Computed values

We ran r²SCAN on trigonal Pb2SbBr [P3m1, no. 156] (+1.5% biaxial strain in the (0001) plane, other dimensions held) and found that its electron band mass is 0.38 m₀.

When triclinic SrGe2O5 [P-1, no. 2] is calculated with LAK, the electron band mass is 0.35 m₀.